Simulation summary

bare Pt(111), Cl atom (in Cl2Si; bonded to Si; one of 2 alike) of reacted SiH2Cl2 (split into Cl2Si (on Pt) and 2 × H (on Pt)), coverage 0.94 per nm² by RPBE ΔSCF on r2SCAN+rVV10 geometries (remark: not checked against measurements; other products may be lower) → Cl 2p3/2 BE shift (after adding the work function of the surface without adsorbates, reference: Cl attached to Si in SiH2Cl2 vapor) -2.09 eV
hydroxylated monoclinic HfO2(-111), with 2.3 terminal OH and 2.3 bridging OH per nm², Cl atom (bonded to Sn; one of 2 alike) of intact adsorbed SnCl4, coverage 0.76 per nm² by HSE06 ΔSCF on r2SCAN+rVV10 geometries (remark: not checked against measurements; a bond of the surface opens) → E_B(Cl 2p3/2) − E_B(Cl 2p3/2, Cl bonded to Sn in SnCl4 gas) -2.37 eV
bare α-quartz SiO2(0001), closed by siloxane bridges, Cl atom (in Cl3Hf; bonded to Hf; Cl-Hf 2.37 Å) of the adsorbed product of the step HfCl4 → HfCl3* + Cl*, coverage 0.70 per nm² by HSE06 ΔSCF on r2SCAN+rVV10 geometries (remark: not checked against measurements; the product may have lower forms) → E_B(Cl 2p3/2) − E_B(Cl 2p3/2, Cl bonded to Hf in HfCl4 gas) -1.98 eV
bare β-Si3N4(10-10), Cl atom (in Cl2Si; bonded to Si; one of 2 alike) of reacted SiCl4 (split into Cl2Si (on N) and 2 × Cl (on Si)), coverage 0.76 per nm² by PBEsol ΔSCF on r2SCAN+rVV10 geometries (remark: not checked against measurements; other products may be lower) → E_B(Cl 2p3/2) − E_B(Cl 2p3/2, Cl bonded to Si in SiCl4 gas) -1.03 eV
bare Cu(111), Cl atom (in Cl4W; bonded to W, and to Cu of the surface; one of 3 alike) of the adsorbed product of the step WCl5 → WCl4* + Cl*, coverage 1.14 per nm² by PBEsol ΔSCF on r2SCAN+rVV10 geometries (remark: not checked against measurements; may be in another magnetic state; the product may have lower forms) → Cl 2p3/2 BE shift (after adding the work function of the surface without adsorbates, reference: Cl attached to H in HCl vapor) -3.99 eV
bare α-Al2O3(0001), Cl atom (in Cl5W; bonded to W; one of 3 alike) of reacted WCl6 (split into Cl5OW (with O from the slab, on Al) and Cl (on Al)), coverage 0.73 per nm² by r2SCAN ΔSCF on r2SCAN+rVV10 geometries (remark: not checked against measurements; other products may be lower; less sure, as electrons probably drifted into a level that the hole pulls down) → E_B(Cl 2p3/2) − E_B(Cl 2p3/2, Cl bonded to W in WCl6 gas) -1.08 eV, screening contribution to the Cl 2p3/2 binding energy shift with respect to Cl bound to W in gaseous WCl6 -0.77 eV
clean (-111)-oriented monoclinic ZrO2 surface, Cl atom (bonded to 2 Zr of the surface) of reacted SiMe2Cl2 (split into C2H6ClSi (on O and Zr) and Cl (on Zr)), areal coverage of 0.75 per square nanometer by PBEsol ΔSCF on r2SCAN+rVV10 geometries (remark: not checked against measurements; other products may be lower) → core-level Cl 2p3/2 binding-energy shift (relative to Cl bonded to Si in gaseous SiMe2Cl2) -2.39 eV
bare Mo(110), Cl atom (bonded to 3 Mo of the surface; one of 3 alike) of reacted NbCl5 (split into Cl2Nb (on Mo) and 3 × Cl (on Mo)), coverage 0.89 per nm² by RPBE ΔSCF on r2SCAN+rVV10 geometries (remark: not checked against measurements; other products may be lower) → ΔE_B(Cl 2p3/2) + Φ(adsorbate-free surface), relative to the average over 5 Cl bonded to Nb in gaseous NbCl5 -1.85 eV